DFT results

ScTi₂N₂ (C2/m, monoclinic) was studied in r²SCAN, where its magnetic moment equals 0.00 Bohr magnetons per atom. Within r²SCAN, fcc gold is found to have a magnetic moment of 0.00 Bohr magnetons per atom. MnPt₃ (I4/mmm, tetragonal) was studied in r²SCAN, where its magnetic moment equals 0.00 Bohr magnetons per atom. Experimentally, MnPt3 (Cu3Au type, Pm-3m) has a saturation moment per atom of 1.03 μB (77 K). Sc₅Te₃ (P6₃/mcm, hexagonal) was studied in r²SCAN, where its magnetic moment equals 0.00 Bohr magnetons per atom. Within r²SCAN, MnFe₃Si₄ (R3, rhombohedral) is found to have a magnetic moment of 0.65 Bohr magnetons per atom. Y₅Si₃ (P6₃/mcm, hexagonal) was studied in r2SCAN+rVV10, where its magnetic moment equals 0.00 Bohr magnetons per atom. Within r²SCAN, X2-YSO is found to have a magnetic moment of 0.00 Bohr magnetons per atom. Within r²SCAN, LaBN₂ (P-1, triclinic) is found to have a magnetic moment of 0.00 Bohr magnetons per atom. Ag₃CuS₂ (I4₁/a, tetragonal) was studied in r²SCAN, where its magnetic moment equals 0.00 Bohr magnetons per atom. Ca3EuO4 (P4/mmm) was studied in r²SCAN (remark: the magnetic order is undecided), where its magnetic moment equals 0.88 Bohr magnetons per atom. Within r²SCAN, NiV₁₅Si₈O₅₆ (R3, rhombohedral) (remark: the magnetic order is undecided) is found to have a magnetic moment of 0.06 Bohr magnetons per atom. Tb₂Tl (Pmmn, orthorhombic) was studied in r²SCAN (remark: 4f moments left out; the magnetic order is undecided), where its magnetic moment equals 0.30 Bohr magnetons per atom. TaCo₃Ga₂ (P-3m1, trigonal) was studied in GGA-PBEsol, where its magnetic moment equals 0.33 Bohr magnetons per atom. Cs16SF15 (Fm-3m) was studied in r²SCAN (remark: the magnetic order is undecided), where its magnetic moment equals 0.03 Bohr magnetons per atom. Within HSE06+D3, Mo₈BrF₄₇ (I4mm, tetragonal) is found to have a magnetic moment of 0.00 Bohr magnetons per atom. AuZnAl (F-43m, cubic) was studied in r²SCAN, where its magnetic moment equals 0.00 Bohr magnetons per atom. Within r²SCAN, Zr5Si2Bi2 (Cmce) is found to have a magnetic moment of 0.00 Bohr magnetons per atom. SrNi₂P₂ (I4/mmm, tetragonal) was studied in r2SCAN+rVV10, where its magnetic moment equals 0.00 Bohr magnetons per atom. Mg₂CdZn₂Se₅ (C2, monoclinic) was studied in r2SCAN+rVV10, where its magnetic moment equals 0.00 Bohr magnetons per atom. Within r²SCAN, Pt₅Al₃ (Pbam, orthorhombic) is found to have a magnetic moment of 0.00 Bohr magnetons per atom. Within r2SCAN+rVV10, Sc₆Ru₇Ga₁₆ (Fm-3m, cubic) is found to have a magnetic moment of 0.00 Bohr magnetons per atom. Within GGA-PBEsol, ScSnO (P4/nmm) is found to have a magnetic moment of 0.00 Bohr magnetons per atom. Within r²SCAN, Fe₂Co₃Ge (P-3m1, trigonal) is found to have a magnetic moment of 1.83 Bohr magnetons per atom. Within HSE, Mg₃Te₂Se (Cmc2₁, orthorhombic) is found to have a magnetic moment of 0.00 Bohr magnetons per atom. ordered Cu₂Sn₀.₅Ge₀.₅ (Cmcm, orthorhombic) was studied in r²SCAN, where its magnetic moment equals 0.00 Bohr magnetons per atom. LaBi₃Te₆ (R3m, rhombohedral) was studied in r²SCAN, where its magnetic moment equals 0.00 Bohr magnetons per atom. TaFeB (Pnma, orthorhombic) was studied in r²SCAN, where its magnetic moment equals 0.64 Bohr magnetons per atom. Sn2SbTe4 (C2/m) was studied in r2SCAN+rVV10, where its magnetic moment equals 0.00 Bohr magnetons per atom. Within r²SCAN, La₄AsTe₃ (Cmmm, orthorhombic) is found to have a magnetic moment of 0.00 Bohr magnetons per atom. CaScIn₆ (P4/mmm, tetragonal) was studied in r²SCAN, where its magnetic moment equals 0.00 Bohr magnetons per atom. InSbS₂ (R-3m, rhombohedral) was studied in r2SCAN+rVV10, where its magnetic moment equals 0.00 Bohr magnetons per atom. Within r²SCAN, Mn₃Sn (Pm-3m, cubic) is found to have a magnetic moment of 1.06 Bohr magnetons per atom.